Simulation summary

compound  space group  system  method  result
ZrNi2P2  I4/mmm  biaxially strained by +1% in the (100) plane, cell otherwise fixed  r2SCAN+rVV10  density of states N(E) averaged over approximately E_F ± 0.2 eV 0.365 states/eV per atom; total energy per atom referenced to zero strain 3.639 meV atom⁻¹; mean biaxial stress (tension positive) 4.242 GPa
NbWSnP  Imm2  -  LDA  density of states N(E) averaged over approximately E_F ± 0.2 eV 0.265 states/eV per atom; mean carrier speed at the Fermi energy 4.644 10⁵ m/s
Ti2Au  I4/mmm  -  r2SCAN+SOC  density of states N(E) averaged over approximately E_F ± 0.2 eV 0.420 states/eV per atom; mean carrier speed at the Fermi energy 3.902 10⁵ m/s
Ca3Zn2Ga  P4/mmm  +1% isotropic strain within the (100) plane  HISS  density of states N(E) averaged over approximately E_F ± 0.2 eV 0.469 states/eV per atom